First-principles data

Formula, Space group, Case, Theory, Remark, Result
α-Al2O3, R-3c, "Tc on Al's site, net spin 2 μB at charge 0 and 1 μB at charge -1", r²SCAN, "such barriers missed their lab check, and real ones can be far lower", classical capture barrier from the configuration-coordinate curves (electron capture at charge 0) 0.43 eV; Marcus capture barrier (electron capture at charge 0) 0.42 eV
beta-gallium oxide, -, "vacancy-calcium pair (Vac_{Ga}–Ca_{Ga}), 4-fold O-coordinated Ga site (mean distance 1.84 Å) and 6-fold O-coordinated Ga site (mean distance 2.00 Å), total magnetic moment 2 μB for q = 0 and 1 μB for q = -1", HSE, "the same atoms are lower as another defect; the host also self-traps holes; from an extrapolated curve; such barriers missed their lab check, and real ones can be far lower", classical capture barrier from the configuration-coordinate curves (hole capture at charge -1) 0.10 eV
3C-silicon carbide, F-43m, "vanadium-on-silicon substitution, total magnetization (μB): 1 for q = 0, 2 for q = -1", HSE, "such barriers missed their lab check, and real ones can be far lower", classical capture barrier from the configuration-coordinate curves (electron capture at charge 0) 0.03 eV; Marcus capture barrier (electron capture at charge 0) 0.03 eV; Marcus capture barrier (hole capture at charge -1) 1.98 eV
bixbyite indium oxide, -, "cobalt-on-indium substitution (Co_{In}), at the In site with 6 O neighbors (average distance 2.18 Å), spin moment 4 μB in the 0 charge state and 3 μB in the -1 charge state", HSE, "the carrier changes its orbital on the way; a real capture probably passes through an excited state; the host also self-traps holes; from an extrapolated curve; such barriers missed their lab check, and real ones can be far lower", classical capture barrier from the configuration-coordinate curves (hole capture at charge -1) 0.39 eV
wurtzite aluminum nitride, P63mc, "sodium-on-aluminum substitution (Na_{Al}), total magnetization (μB): 2 for q = +2, 3 for q = +1", DD-r2SCAN, "the spin is unsure; may be a broken-symmetry spin state; the carrier changes its orbital on the way; such barriers missed their lab check, and real ones can be far lower", classical capture barrier from the configuration-coordinate curves (hole capture at charge +1) 0.00 eV; Marcus capture barrier (hole capture at charge +1) 0.00 eV
alpha-quartz silica, -, "hafnium-fluorine pair (Hf_{Si}–F_{O}), total magnetic moment 0 μB for q = +1 and 1 μB for q = 0, metastable configuration at q = +1", HSE, "it has rearranged away from the named sites; one charge is never the lowest (negative U); the carrier changes its orbital on the way; one vibration describes it poorly; such barriers missed their lab check, and real ones can be far lower", classical capture barrier from the configuration-coordinate curves (hole capture at charge 0) 0.57 eV
alpha-germanium, -, "oxygen-nitrogen pair (O_{i}–N_{Ge}), total magnetization (μB): 0 for q = +1, 1 for q = 0", HSE, "such barriers missed their lab check, and real ones can be far lower", classical capture barrier from the configuration-coordinate curves (hole capture at charge 0) 0.04 eV
zincite (zinc oxide), -, "phosphorus-on-oxygen substitution (P_{O}), total magnetization (μB): 0 for q = +1, 1 for q = 0", HISS, "one charge is never the lowest (negative U); a lower electronic state was found; one vibration describes it poorly; such barriers missed their lab check, and real ones can be far lower", classical capture barrier from the configuration-coordinate curves (electron capture at charge +1) 0.38 eV
monoclinic HfO2, P21/c, "N on O's site next to a vacancy of O, on the O site with 3 Hf neighbours at a mean 2.08 Å and the O site with 3 Hf neighbours at a mean 2.08 Å, net spin 0 μB at charge +3 and 1 μB at charge +2, in a metastable form at charge +3", HSE, "a lower electronic state was found; one charge is never the lowest (negative U); the carrier changes its orbital on the way; one vibration describes it poorly; the host also self-traps holes; such barriers missed their lab check, and real ones can be far lower", classical capture barrier from the configuration-coordinate curves (hole capture at charge +2) 0.31 eV; Marcus capture barrier (hole capture at charge +2) 0.22 eV
diamond cubic silicon, -, "copper-germanium pair (Cu_{i}–Ge_{Si}), total magnetization (μB): 0 for q = +1, 1 for q = 0", r²SCAN, "depends on the cell's size; such barriers missed their lab check, and real ones can be far lower", classical capture barrier from the configuration-coordinate curves (electron capture at charge +1) 0.41 eV; Marcus capture barrier (electron capture at charge +1) 0.29 eV
zinc-blende gallium phosphide, F-43m, "phosphorus vacancy defect (Vac_{P}), total magnetization (μB): 0 for q = -1, 1 for q = -2", HSE, "one charge is never the lowest (negative U); such barriers missed their lab check, and real ones can be far lower", classical capture barrier from the configuration-coordinate curves (electron capture at charge -1) 0.01 eV; Marcus capture barrier (electron capture at charge -1) 0.01 eV
zinc-blende cadmium telluride, -, "rhenium-on-cadmium substitution (Re_{Cd}), total magnetization (μB): 1 for q = +2, 0 for q = +1", HISS, "such barriers missed their lab check, and real ones can be far lower", classical capture barrier from the configuration-coordinate curves (electron capture at charge +2) 1.59 eV; Marcus capture barrier (electron capture at charge +2) 2.09 eV; classical capture barrier from the configuration-coordinate curves (hole capture at charge +1) 0.02 eV; Marcus capture barrier (hole capture at charge +1) 0.01 eV